First-principles data

GeF₄ on α-cristobalite SiO₂(101) with 4.9 single silanols per nm² (coverage 0.61 per nm², intact) was studied in ωB97M-V//r2SCAN+rVV10 (remark: the same calculation in r2SCAN+rVV10 missed its lab check; at best metastable, as a reacted form is lower in r2SCAN+rVV10), where its electronic adsorption energy ΔE_ads, exothermic negative equals -0.57 eV.
Within ωB97M-V//r2SCAN+rVV10, BF3 adsorbed on Si(111), with one H on each top Si atom (coverage 0.87 per nm², intact) (remark: not checked against measurements) is found to have an electronic adsorption energy ΔE_ads, exothermic negative of -0.17 eV.